Simulation summary

Ca2MgRuO6 (P21/c), (010) face, O-terminated, with O beneath by r²SCAN → outer atoms move out from slab middle (O) -0.19 Å
SnV4S8 (F-43m), (210) face, S-terminated, with S (out of 3 S), V, 2 S (out of 3 S), V and Sn beneath by r²SCAN → outer atoms move out from slab middle (S) 0.01 Å